Computed values

## tetragonal Ba₂O₆SnTa [P4/mmm], In dopant on a Sn site, 1 in every 4 substituted
SevenNet-l3i5 (machine-learned potential) results
ΔE_sub: -1.16 eV